Simulation summary

hybrid DFT (HSE06) predicts that an isolated sheet of BiInBr6 (in-plane strain ε_xx = ε_yy = +2.4%) has a calculated widest gap near the Fermi level of 3.980 eV and a calculated gap between filled and empty levels of 3.980 eV.